First-principles data

Crystal & Symmetry & Case & Functional & Result \\
\hline
Bi3AsSe3 & P2_1/m & - & DFT (r2SCAN) & lowest antisite pair formation energy 0.92 eV \\
Hg2Cd2ZnTe5 & Cm & neutral Hg vacancy & r²SCAN+rVV10 & total magnetic moment difference (cell with one vacancy minus perfect cell) 0.00 μB \\